Calculated properties

Within r2SCAN, bromine trapped by the nickel vacancy in trinickel aluminide (Pm3̄m, cubic) (remark: not checked against measurements; run without spin, though r2SCAN would give the crystal moments; the small cell strains the interstitial, raising its energy) is found to have a log10 of the vacancy concentration per host atom required to trap 50% of the Br at 100 °C of -63.3, a log10 of the vacancy concentration per host atom required to trap 50% of the Br at 400 °C of -35.5 and a log10 of the vacancy concentration per host atom required to trap 50% of the Br at 800 °C of -22.6.